Calculated properties

formula  space group  method  remark  density of states within about 0.2 eV of the Fermi level [states/eV per atom]
SrNi2As2  P4/nmm  GGA-PBEsol  doubtful  0.611